DFT results

At the DFT-HSE06 level, C on O's site next to La on Hf's site in monoclinic HfO2 [P21/c] (charge -2, spin 1/2, on the O site with 4 Hf at a mean 2.20 Å, about C1 symmetry, nucleus: O with 2 Hf at 1.97 to 2.05 Å and 1 La at 2.27 Å, 4.43 Å from the atom with the most spin) shows a principal ¹⁷O hyperfine value (smallest in size) of -8.12 MHz, a principal ¹⁷O hyperfine value (middle in size) of -8.18 MHz, a principal ¹⁷O hyperfine value (largest in size) of -14.5 MHz and a core-polarization part of the isotropic ¹⁷O hyperfine coupling of 1.55 MHz.